Computed values

DFT-r2SCAN run on Ge₄In₂Sr₃ (C2/m), fixed Ba₃In₂Ge₄ cell finished: mean distance to the nearest neighbour = 2.911 Å, mean distance from the Sr site to its first shell of neighbours = 3.488 Å
DFT-r2SCAN run on Cu2HgSnSe2S2 (Fmm2), +1.6% biaxial strain in the (001) plane, other dimensions held finished: mean distance to the nearest neighbour = 2.420 Å, shortest distance from Cu to its first shell of neighbours = 2.328 Å, longest distance from Cu to its first shell of neighbours = 2.462 Å
DFT-r2SCAN run on O₈SiSnZr₂ (Imm2), fixed Ge₂SnSiO₈ cell finished: mean distance to the nearest neighbour = 1.807 Å, mean distance from the Zr site to its 6 nearest neighbours = 1.987 Å
DFT-r2SCAN run on orthorhombic antiperovskite OSiSr₃, +2.4% biaxial strain parallel to (001), zero out-of-plane strain finished: mean distance to the nearest neighbour = 2.724 Å, shortest distance from Si to its first shell of neighbours = 3.221 Å, longest distance from Si to its first shell of neighbours = 3.598 Å
HSE06+D3 run on C₆H₁₆CoN₁₀O₈ (P1̄), +3.6% biaxial strain parallel to (001), zero out-of-plane strain finished: mean distance to the nearest neighbour = 1.149 Å, shortest distance from O to its first shell of neighbours = 0.973 Å, longest distance from O to its first shell of neighbours = 1.264 Å
DFT-r2SCAN run on Pd4Si (P4/nmm), +2.4% shear strain between [100] and [001] finished: mean distance to the nearest neighbour = 2.473 Å, shortest distance from Pd to its first shell of neighbours = 2.367 Å, longest distance from Pd to its first shell of neighbours = 2.858 Å
DFT-r2SCAN run on cubic Laves phase Cr₂Zr, +3% biaxial strain parallel to (111), zero out-of-plane strain finished: mean distance to the nearest neighbour = 2.674 Å, shortest distance from Zr to its first shell of neighbours = 2.956 Å, longest distance from Zr to its first shell of neighbours = 3.149 Å
DFT-PBEsol run on CoMn₁₅ (Cmmm), fixed V₁₅Co cell (remark: doubtful) finished: mean distance to the nearest neighbour = 2.501 Å, mean distance from the Mn site to its 8 nearest neighbours = 2.543 Å